Calculated properties

compound & symmetry & case & method & remark & result \\
\hline
RbGeSbBr6 & P312, No. 149 & neutral Br vacancy (VBr), periodic cell with 27 atoms & AM05 & - & computed widest band gap in the vicinity of the Fermi level 1.079 eV; computed E_LUMO − E_HOMO 0.454 eV \\
ordered Mg0.5Zn0.5S & Pnma, No. 62 & (100)-oriented surface, slab thickness = 9.4 Å & r2SCAN & - & ionisation energy 5.89 eV \\
Hf2TaMoGe2 & Pmc21 & - & r2SCAN & - & Ta–neighbour distance averaged over the 6 closest atoms 2.684 angstrom \\
Ir2CuZn5 & I4/mmm, No. 139 & substitutional Ru on the Ir site (RuIr), 1/8 substitution & vdW-DF-C09 & - & electronic density of states near the Fermi level (within about 0.4 eV) 0.342 states/eV per atom \\
PdAl5 & I4/mcm & Ga substituting for Al (9-fold site), 1 in 40 & BEEF-vdW & - & electronic density of states near the Fermi level (within about 0.4 eV) 0.286 states/eV per atom \\
Al4AsSb3 & P3m1 & neutral Al vacancy (site 4 of 4), 72-atom cell, from the pure elements & r2SCAN+SOC & doubtful: it includes the strain energy of another functional's geometry & formation energy E_f 2.51 eV \\
Hf3TiS4Se4 & Pm & sheet, 2 layers & TASK & - & CBM depth below vacuum 5.22 eV \\
ordered W0.5Mo0.5S0.5Se1.5 & P2_1/m, No. 11 & two-dimensional crystal, 4L & rVV10 & - & computed smallest direct gap 1.286 eV \\